DFT results

[DFT (r2SCAN)] Bi6IrO12 in R-3: bulk modulus B = 76 GPa
[r²SCAN+U+rVV10] MoBr2F2 in Cmce: bulk modulus B = 21 GPa
[DFT (r2SCAN)] CaFeO3 in Pnma: bulk modulus B = 176 GPa
[DFT (r2SCAN)] BaCa2MnPHF4 in R3m: bulk modulus B = 64 GPa
[DFT (r2SCAN)] Fe9Pd9Pt8 in P4/m: bulk modulus B = 203 GPa
[DFT (r2SCAN)] BaCO3 in Pmmn: bulk modulus B = 67 GPa [observed: BaCO3 (witherite, Pnma): bulk modulus = 50 GPa (isothermal, pressure derivative assumed 4, DAC compression)]
[DFT (r2SCAN)] ScPdB in P-62m: bulk modulus B = 155 GPa
[DFT (r2SCAN)] K2Ba10Ca2Ni7O27 in C2: bulk modulus B = 99 GPa
[r²SCAN+rVV10] Rb3SbTe3Se in R3m: bulk modulus B = 13 GPa
[DFT (r2SCAN)] Cr2Mn2Al in R-3m: bulk modulus B = 96 GPa
[DFT (r2SCAN)] Ti5Co5Sn2C3 in I4/mmm: bulk modulus B = 192 GPa
[DFT (r2SCAN)] Ta3Mo3ReOs in Ia-3: bulk modulus B = 280 GPa